Computed values

r²SCAN+D3(BJ)-ATM gives Ca2MgSe3 (100) (space group No. 71) (8.1-Å-thick slab) a surface energy γ of 0.96 J/m^2.
BLYP gives LiScIrSb (110) (space group No. 216) (11.3-Å-thick slab) (remark: doubtful: it includes the strain energy of another functional's geometry) a surface energy γ of 0.57 J/m^2.
HLE16 gives Tl2ReCl2Br4 (space group No. 12) (remark: not the ground state) a m_e* of 2.38 m0.
GW (G0W0 from r²SCAN) gives Ca5P3H (space group No. 193) a calculated max. energy gap near E_F of 1.884 eV and a calculated energy gap between occupied and unoccupied states of 1.884 eV.
DFT (r2SCAN) predicts that Zr4SnC2As (space group No. 38) has a density of states N(E) averaged over approximately E_F ± 0.4 eV of 0.322 states/eV per atom.
DFT (PBEsol) predicts that Cu2InGaSe4 (space group I-4) has a calculated energy band gap of 1.17 eV.
DFT (r2SCAN) gives SrCa5S6 (010) (space group No. 12) (12.1-Å-thick slab) a surface energy γ of 1.06 J/m^2.
hybrid DFT (HSE06) predicts that RhAgAuZn3 (space group No. 139) has a calculated energy band gap of 0.00 eV.
hybrid DFT (HSE06) gives a film, in (110) orientation, of Pt4Pd5Zn4 (film thickness ~14 Å, plane indexed on the ordered lattice, Ir replacing the outermost Pt atoms) a calculated energy band gap of 0.00 eV.
r²SCAN+rVV10 gives AsS2 (space group P-3m1) a calculated energy band gap of 0.00 eV.
r²SCAN+D3(BJ) predicts that neutral antisite Ga on the In sublattice (Ga(In)) (site 3 of 3) in In5GaSb6 (space group No. 3) (24-atom host supercell, chemical potentials taken from the elemental phases) (remark: doubtful: it includes the strain energy of another functional's geometry) has an energy of formation of 0.22 eV.
PBEsol+D3(BJ) predicts that the (11-20) surface of HgZn4S3Te2 (space group R3m) (6.1 Å film) has a surface energy γ of 0.62 J/m^2.